Simulation summary

1. amorphous InGaZnO4 of low density (4.75 g/cm³), O atom (bonded to 2 In and 1 Ga; 2.77 Å from the defect) at interstitial H (charge -1; as a hydroxyl; nearest metals Zn at 2.4 Å, In at 2.6 Å, In at 2.6 Å, In at 2.9 Å and Zn at 3.2 Å): HSE06 on r2SCAN geometries (remark: such values missed their lab check; a learned potential made the glass; it may ionize in a larger cell; metals trap two of the electrons, and in HSE06 such forms are almost never as stable as charge +1) nuclear quadrupole coupling constant C_Q of ¹⁷O 5.66 MHz